First-principles data

Task: estimate the PBEsol result for NaAgTl2S2Se2 [C2] (remark: doubtful: the cell and its end members may not have kept one structure).
Answer: energy relative to the composition-weighted average of AgTlSSe and NaTlSSe in their I212121 forms 6.362 meV per atom